Simulation summary

Task: estimate the HSE06 result for Ti incorporated on the B sublattice in c-boron monoarsenide (q = -1, 2S = 2, relaxed to a structure like Ti_i + adjacent vacancy) (remark: from a small supercell, whose images affect the defect strongly).
Answer: distance from Ti to As (the 7th nearest As among the neighbors of Ti and of its starting site) 3.90 Å and stretching force constant between Ti and As (the 7th nearest As among the neighbors of Ti and of its starting site) 0.4 eV/Å²